Calculated properties

* Fe2Ir3 (space group R-3m): PET-OMat-S (machine-learned potential) bulk modulus 150 GPa
* VRh(101) surface (space group P4/mmm), 4.3 Å thin film: DFT-PBEsol (remark: doubtful: the cells may differ in a second way, such as a distortion that only some of them made, so their differences needn't come from the stated change) density of states within about 0.2 eV of the Fermi level 1.706 states/eV per atom
* ordered HfTa0.5Nb0.5Ge(001) surface (space group Immm), 22.0 Å thin film: DFT-HSE06 (remark: doubtful: it includes the strain energy of another functional's geometry) surface energy 1.97 J/m²
* V3FeGaSe8 (space group R3m), v_Se[0] defect (next to 1 Fe and 2 V), 26-atom host supercell: r2SCAN+rVV10 (remark: doubtful: the cells may differ in a second way, such as a distortion that only some of them made, so their differences needn't come from the stated change) density of states within about 0.4 eV of the Fermi level 0.301 states/eV per atom, spin polarisation near the Fermi level 20.34 %, net spin moment of the cell 14.19 μB, largest spin moment on one atom 2.831 μB